| Formula | Case | Method | Remark | Initial-state contribution to the O 1s binding energy shift from the average over O atoms in the defect-free film [eV] | O 1s binding energy shift in the initial-state approximation, relative to the same atom without the defect [eV] |
|---|---|---|---|---|---|
| amorphous InGaZnO4 cooled from the melt at 3 K/ps | O atom (bonded to 1 In and 2 Ga; 3.72 Å from the defect) at interstitial H (charge -1; as a hydroxyl; nearest metals In at 2.5 Å, Zn at 2.6 Å, In at 2.6 Å, Ga at 2.8 Å and Zn at 2.8 Å) | r2SCAN meta-GGA | not checked against measurements; a learned potential made the glass; it may ionize in a larger cell; metals trap two of the electrons, and in HSE06 such forms are almost never as stable as charge +1; without the cell's charged background, about 0.2 eV higher per unit of positive charge; with the core hole its sign may differ | 0.29 | 0.24 |